Simulation summary

Q: What does r2SCAN with semicore states give for a Zn atom (bonded to 4 O at 1.92 to 2.05 Å) in InGaZnO4 (amorphous, low density, 4.75 g/cm³) (defect-free, quenched sample 6) (remark: such values missed their lab check; a learned potential made the glass)?
A: The quadrupole coupling C_Q of ⁶⁷Zn is 21.3 MHz.

Q: What does HSE06 on r2SCAN geometries give for a Zn atom (bonded to 4 O at 1.92 to 2.02 Å) in amorphous In-Ga-Zn oxide (In:Ga:Zn = 1:3:6) (defect-free, quenched sample 2) (remark: such values missed their lab check; a learned potential made the glass; the sign means little, as η is near 1)?
A: The quadrupole coupling C_Q of ⁶⁷Zn is -17.5 MHz.